crystal & symmetry & system & functional & result \\
\hline
PuIr3B2 & P6/mmm, no. 191 & - & optB88-vdW+SOC & density of states within about 0.4 eV of the Fermi level 1.346 states/eV per atom; largest spin moment on one atom 0.074 μB; largest orbital moment on one atom, in size 0.031 μB \\
Y5Sc3 & P4mm, no. 99 & neutral scandium vacancy (next to 4 Sc and 8 Y), 32-atom simulation cell & HSE12s & density of states within about 0.4 eV of the Fermi level 1.546 states/eV per atom \\
La4O & Pm-3m, no. 221 & fluorine incorporated on the oxygen sublattice, 25% F doping & hybrid DFT (HSE06) & density of states within about 0.4 eV of the Fermi level 0.919 states/eV per atom \\
MoSn3S4Te4 & Cm & neutral Mo-on-Sn antisite (3-fold site), 24-atom cell & AM05 & density of states within about 0.4 eV of the Fermi level 0.511 states/eV per atom \\